Simulation summary

[PBEsol ΔSCF on r2SCAN+rVV10 geometries] bare TiN(100) surface, surface N atom (bonded to 5 Ti, and to Si of the adsorbate; 0.2 Å above the adsorbate-free surface's top heavy atom) beside reacted SiH3Cl (split into SiH3 (on N and Ti) and Cl (on Ti)), coverage 0.86 per nm² (remark: its lab check passed, but had no case like this; other products may be lower): N 1s core-level binding energy (CLBE, Fermi-level reference, aligned to one measured peak) = 397.77 eV, N 1s relative binding energy (substrate line set to zero) = 0.34 eV